Computed values

| compound | system | method | remark | solution energy (taking up rock-salt CaO and giving off monoclinic HfO2) [eV per Ca] |
|---|---|---|---|---|
| vacuum-separated HfO2 (001) slab containing 6 cation planes and constructed from the non-centrosymmetric orthorhombic structure (space group Pca2_1) | 1×2 slab, polar c axis, OH⁻ and H⁺ adsorbed on the positive and negative faces respectively (2 each), 1 Ca-for-Hf substitution and 1 O vacancy, counts per 52 Å² cell, dopants mid-slab | r2SCAN+rVV10 | not checked against measurements | 0.017 |